Simulation summary

r2SCAN run on near-interface H interstitial at Al2O3 on In0.5Ga0.5As(110), 0.2 Å into the amorphous Al2O3 from interface 2, the lower (110) face of In0.5Ga0.5As against Al2O3, bonded to 1 As at charge +1, bonded to 1 Al + 1 Ga at charge -1 (remark: one site in one model; one charge is only metastable; the H stays a proton, with its electrons on the stack's own atoms; the same calculation in HSE06 missed its lab check) finished: defect transition level (+1/0) above E_V of In0.5Ga0.5As = 0.95 eV